Simulation summary

[PBEsol] zirconium diffusion along the CSL heterointerface of Cu(111) and N-terminated TaN(0001) in the WC structure, coincidence-site match of 4:3 surface cells, θ = 30°, TaN strain -0.6%, -0.6% (remark: the same calculation in r2SCAN missed its lab check; an idealized interface; may depend on the cell's width): migration energy of the Zr–vacancy pair on Cu sites along [-101] = 1.50 eV, migration energy of the Zr–vacancy pair on Cu sites along [1-21] = 1.50 eV